DFT results

## pyrite-type As₂Pd(001) surface, 8.9 Å slab
r2SCAN results
N(E) within ~0.2 eV of E_F: 0.380 states/eV per atom

## HfMoN₂ [P6̄m2, No. 187]
PBE results
N(E) within ~0.2 eV of E_F: 0.273 states/eV per atom
avg. Fermi velocity v_F: 2.280 10⁵ m/s

## fcc Zr(111) surface, 12.9 Å slab
PBEsol results
N(E) within ~0.2 eV of E_F: 1.401 states/eV per atom

## awaruite (FeNi₃), (111) surface, 4.0 Å slab
PBEsol results
N(E) within ~0.2 eV of E_F: 1.126 states/eV per atom
maximum local spin moment: 2.844 Bohr magnetons

## Cu₅Zn₂ [R3̄m, No. 166]
PBEsol results
N(E) within ~0.2 eV of E_F: 0.283 states/eV per atom

## MoSi₄W(010) surface [P2₁/m, No. 11], 9.1 Å slab
r2SCAN results
N(E) within ~0.2 eV of E_F: 0.419 states/eV per atom

## CSTa₂, (11-20) film, ~8 Å thick, indexed on the ordered crystal's axes, outermost C replaced by N
PBE results
N(E) within ~0.2 eV of E_F: 0.511 states/eV per atom

## Al₄CuPt(100) surface [I422, No. 97], 12.2 Å slab
PBE results
N(E) within ~0.2 eV of E_F: 0.404 states/eV per atom

## TiSi [P63/mmc], (10-10) surface, 11.8 Å film
PBE results
N(E) within ~0.2 eV of E_F: 0.563 states/eV per atom

## Ag₂Pd(100) surface [C2/m, No. 12], 12.7 Å slab
PBEsol results
N(E) within ~0.2 eV of E_F: 0.344 states/eV per atom

## CoNiSi₄ [R3̄m, No. 166]
WC results
N(E) within ~0.2 eV of E_F: 0.172 states/eV per atom

## GaInSb₂ [Cm, No. 8]
PBE results
N(E) within ~0.2 eV of E_F: 0.419 states/eV per atom
isotropic shear modulus μ (Hill approximation): 19.36 GPa
Young's modulus (Voigt–Reuss–Hill average): 50.85 GPa